Calculated properties

Calculations on Co2CsSbBr8 (space group R-3) with r2SCAN+U+rVV10 yield a Sb 5p PDOS per atom integrated over occupied states of 2.1, a Br 4p PDOS per atom integrated over occupied states of 5.5 and a bromine 4p band centre (filled states only, valence band top at zero) of -1.90 eV.
Measurements on GeO2 (tetragonal, P42/mnm) find a density of 6.28 g/cm³ (single crystal). With r2SCAN meta-GGA, we obtain for GeO2 (space group C2221) a density ρ of 3.58 g/cm3.
Calculations on NpB3F12 (space group P63/m) with HSE06 hybrid DFT yield a theoretical smallest direct gap of 4.25 eV.
With r2SCAN+U, we obtain for strontium manganese tin oxide (Sr2MnSnO6) (space group Fm-3m) a conduction-band effective mass of 0.49 m₀.
With r2SCAN meta-GGA, we obtain for palladium gallium telluride (Pd8Ga2Te) (space group Immm) a Pd 4d PDOS per atom integrated over occupied states of 9.3, a normalized first moment of the occupied Pd 4d projected density of states about EF of -2.82 eV, a Ga 4s PDOS per atom integrated over occupied states of 1.2, a normalized first moment of the occupied Ga 4s projected density of states about EF of -7.01 eV, a Ga 4p PDOS per atom integrated over occupied states of 2.1 and a normalized first moment of the occupied Ga 4p projected density of states about EF of -3.59 eV.
Calculations on VNi6Pt intermetallic (space group P-6m2) with r2SCAN meta-GGA yield a μ0M of 0.089 T and a Fermi-level spin polarization of -58 %.
With r2SCAN meta-GGA, we obtain for Zr5O2N (space group C2/c) an average interband dielectric loss factor ε″ over the 800–2500 nm band of 30.
Calculations on VMoAu (space group C2/m) with r2SCAN meta-GGA yield a C44 of 61.5 GPa, a C55 of 25.4 GPa, a C66 of 79.4 GPa, a C15 of 19.4 GPa, a C25 of -14.5 GPa and a C35 of 3.9 GPa.